Task: estimate the r2SCAN meta-GGA result for Li14Mg4Cd2ZnSi7Te28 in I-4.
Answer: bulk modulus 28 GPa

Q: What does GGA-PBEsol give for Nb5N6 in P63/mcm?
A: The density is 7.60 g/cm³ and the states at Fermi level is 0.41 per eV per atom.

Task: estimate the r2SCAN+rVV10 result for Y4Se3S in Pm-3m.
Answer: formation energy -2.08 eV per atom

Q: What does r2SCAN meta-GGA give for Cu3Sn4 in R-3m?
A: The resistivity at 300 K of a square wire 8 nm wide in r2SCAN is 22.6 μΩ cm.

Task: estimate the r2SCAN meta-GGA result for Sr7LaTa6V2O24 in R3.
Answer: largest atomic moment 1.93 μB and lead of parallel spins over the best other order -34 meV per magnetic atom

Task: estimate the r2SCAN meta-GGA result for Cs8KYZr3Sb4As4 in C2.
Answer: calculated Kane energy of the transition across the least direct gap 0.00 eV

Q: What does HSE06 hybrid DFT give for Cs6CdPb8 in Pa-3?
A: The calculated band gap is 1.37 eV.

Task: estimate the r2SCAN meta-GGA result for Ba2AgBiTi4O12 in Amm2.
Answer: volume 12.8 Å³ per atom

Task: estimate the r2SCAN meta-GGA result for ThVN3 in R3c.
Answer: bulk modulus 167 GPa

Q: What does r2SCAN+rVV10 give for Sn3SbAs2(12-32) in P-3m1?
A: The work function is 4.52 eV.

Q: What does r2SCAN meta-GGA give for LaDyTi2O5S2(101) in I4mm?
A: The surface energy is 1.01 J/m².

Q: What does r2SCAN+D4 give for GaSiAsSe in P-6m2?
A: The density is 4.39 g/cm³ and the energy above competing phases is 28 meV/atom.

Q: What does Boltzmann equation in r2SCAN give for Ni3GeO8 in R-3m (temperature: 300)?
A: The mean lattice thermal conductivity in r2SCAN at 300 K is 56.0 W/(m K), the lattice thermal conductivity in its worst direction at 300 K by the Boltzmann equation in r2SCAN is 53.30 W/(m K), the ratio of the best direction's lattice thermal conductivity to the worst's at 300 K by the Boltzmann equation in r2SCAN is 1.15, the mean width of the phonons, as a share of their frequency, at 300 K by the Boltzmann equation in r2SCAN is 0.40 % and the share of the lattice thermal conductivity that is tunnelling between modes at 300 K by the Boltzmann equation in r2SCAN is 0.00 %.

Q: What does r2SCAN meta-GGA give for MnFeCoAl2B2 in P2/m?
A: The shear modulus is 135 GPa and the Young's modulus is 322 GPa.

Q: What does r2SCAN+rVV10 give for Ge3Se2I2 in R-3m?
A: The formation energy is -0.21 eV per atom.

Task: estimate the r2SCAN+rVV10 result for In2Sn(01-11) in P-3m1 (remark: perhaps lowered by a distortion).
Answer: surface energy 0.44 J/m²